First-principles data

At the DFT (PBEsol) level, ordered Sc$_2$Mg$_{0.5}$Zn$_{0.5}$S$_4$ (F$\bar{4}$3m) shows an enthalpy of formation of -1.72 eV atom⁻¹. At the SevenNet-l3i5+D3(BJ) (machine-learned potential) level, ordered Cd$_{0.2}$Zn$_{0.8}$S (R3m) shows an enthalpy of formation of -0.82 eV atom⁻¹. According to DFT-LDA, SnPbSTe (R3m) (remark: doubtful: it includes the strain energy of another functional's geometry) has an enthalpy of formation of -0.41 eV atom⁻¹. According to r2SCAN+rVV10, MgO (P4/nmm) has an enthalpy of formation of -2.49 eV atom⁻¹. Measurements on MgO (Fm-3m) find a formation enthalpy of -601.6 kJ/mol. According to PET-OMat-S (machine-learned potential), Cs$_2$LiBiCl$_6$ (P4/mmm) has an enthalpy of formation of -1.71 eV atom⁻¹. According to DFT (PBEsol), NaAs (P4/mmm) has an enthalpy of formation of -0.23 eV atom⁻¹. When NaAs (P212121) is measured, the formation enthalpy is -96.2 kJ/mol (single crystal, 298.15 K). At the SevenNet-l3i5 (machine-learned potential) level, SnTiSi2O8 (I-4m2) shows an enthalpy of formation of -2.41 eV atom⁻¹. At the SCAN level, MoReS$_4$ (P$\bar{6}$m2) (remark: doubtful: it includes the strain energy of another functional's geometry) shows an enthalpy of formation of -0.60 eV atom⁻¹. According to DFT-LDA, Sc2AlGaN4 (Cm) (remark: doubtful: it includes the strain energy of another functional's geometry) has an enthalpy of formation of -1.62 eV atom⁻¹. At the PET-OMat-S+D3(BJ) (machine-learned potential) level, Ga$_6$Se$_5$S (Cm) shows an enthalpy of formation of -0.58 eV atom⁻¹. According to DFT-LDA, AgCuO (Cmcm) has an enthalpy of formation of -0.36 eV atom⁻¹. At the DFT (PBE) level, Sr3CdNb2O9 (P-3m1) shows an enthalpy of formation of -2.63 eV atom⁻¹.